PBE+D3(BJ) predicts that In2AlGaO6 (R3) (remark: doubtful: it includes the strain energy of another functional's geometry) has a mixing enthalpy with respect to R32 InGaO3 and R32 InAlO3 of -1.192 meV per atom.